PaOs (#221) / r²SCAN / net magnetic moment 0.00 μB per atom
Th2MnCoC2H2 (P42/mnm) / r²SCAN / density 9.65 g/cm³ / cohesive energy 5.32 eV/atom / states at Fermi level 0.249 per eV per atom
TiNbNi<sub>2</sub> (#6), spin-unpolarized / r²SCAN / formation energy -0.30 eV per atom
Fe5O8 (P43212) / HSE06 / formation energy -1.61 eV per atom
MgNiFeSnSe<sub>4</sub> (#11) / r2SCAN+rVV10 / density 5.39 g/cm³ / cohesive energy 3.86 eV/atom / states at Fermi level 0.268 per eV per atom
Fe3GaO4F4 (Pm) / r2SCAN+U / bulk modulus 150 GPa
BaZrNbSe<sub>5</sub> (#2) / r²SCAN / volume 29.1 Å³ per atom
Zr<sub>2</sub>Ta<sub>6</sub>O<sub>19</sub> (#193) / r2SCAN+rVV10 / theoretical band gap 3.68 eV
antimonic oxide (#15) / diffusion Monte Carlo on cohesion (with LDA's fixed nodes, against r2SCAN) / correction by diffusion Monte Carlo to the cohesive energy 0.11 eV per atom
ZrMo<sub>2</sub>O<sub>5</sub> (#1) / r²SCAN (remark: the magnetic order is undecided) / net magnetic moment 0.00 μB per atom
Co9 Mn1 Si2 Tm5 Zr1 (P3m1, No. 156) / r²SCAN / formation energy -0.34 eV per atom
manganese(II) metasilicate clinopyroxene / r2SCAN+U / gain of a spin spiral over the lowest collinear order 0.0 meV per magnetic atom / angle from collinear of the spiral's nearest spins that turn 0.00 ° / twist of the spin spiral 0 ° per nm
Ti<sub>3</sub>Fe<sub>3</sub>GaGe<sub>2</sub> (#189) / r²SCAN / density 6.87 g/cm³ / energy above competing phases 31 meV/atom / cohesive energy 4.73 eV/atom / states at Fermi level 0.47 per eV per atom
GeIrF<sub>8</sub> (#13) / r2SCAN+rVV10 / density 5.84 g/cm³ / energy above competing phases 15 meV/atom / cohesive energy 3.94 eV/atom
LaAl (#63) / r²SCAN / volume 29.9 Å³ per atom
Pb<sub>7</sub>C<sub>2</sub> (#51) / r²SCAN / volume 27.9 Å³ per atom
GdCo (#194) / r²SCAN / formation energy -0.09 eV per atom
CuHfF2 (P-4) / r²SCAN / density 9.02 g/cm³ / energy above competing phases 117 meV/atom / cohesive energy 5.50 eV/atom / states at Fermi level 0.21 per eV per atom
InAlF<sub>4</sub> (#127) / r2SCAN+rVV10 / shear modulus 23 GPa / Young's modulus 62 GPa
Sc<sub>2</sub>Pt<sub>3</sub>Si<sub>2</sub> (#55) / r2SCAN, from the Fermi surface / mean plasma frequency 1.88 eV
Al<sub>2</sub>BiP (110) (#122) / r2SCAN+rVV10 / surface energy 0.79 J/m²
Co<sub>13</sub>Ir<sub>4</sub>B<sub>2</sub> (#65) / r²SCAN / volume 11.3 Å³ per atom
PbIn<sub>2</sub>S<sub>4</sub> (#62) / r²SCAN / shear modulus 28 GPa / Young's modulus 74 GPa
α-dimanganese silicate / a study of an altermagnet's splitting in HSE06 (with r2SCAN+U's k-mesh correction) (remark: from a coarse k-mesh) / mean altermagnetic splitting in HSE06 0.019 eV
CrHfTiO<sub>7</sub> (#57) / r2SCAN+rVV10 / density 4.96 g/cm³ / energy above competing phases 53 meV/atom / cohesive energy 6.33 eV/atom
Sc2GaTiO5 (P-1) / r2SCAN+U / density 4.36 g/cm³ / energy above competing phases 109 meV/atom / states at Fermi level 0.03 per eV per atom
GaAlS3 (Cc) / r²SCAN / formation energy -1.03 eV per atom
NaV<sub>3</sub>S<sub>6</sub> (#2), spin-unpolarized / r²SCAN / volume 19.7 Å³ per atom
CaNiSnN<sub>2</sub> (#11) / r²SCAN / density 6.43 g/cm³ / energy above competing phases 81 meV/atom / cohesive energy 4.35 eV/atom / states at Fermi level 0.24 per eV per atom
LuRu<sub>3</sub>B<sub>2</sub> (21-30) (#191) / r²SCAN / surface energy 2.41 J/m²
monoclinic divanadium trioxide / r2SCAN+U / largest atomic moment 1.46 μB / magnetisation 0.00 T / lead of parallel spins over the best other order -21.6 meV per magnetic atom [observed: ordered moment = 1.2 μB (monoclinic, for V, low-temperature insulating phase)]
Ca<sub>3</sub>CSe (#164) / r²SCAN (remark: the magnetic order is undecided) / largest atomic moment 0.14 μB / magnetisation 0.01 T / size of the spin polarisation at Fermi level 12 %